Formula	Theory	Remark	ΔE_diss(0 K) [eV]
gas-phase bond cleavage in RuOI⁻ yielding RuI + O⁻	ωB97M-V//ωB97X-D3(BJ)	not checked against measurements; unsure, as CCSD(T) disagrees	5.58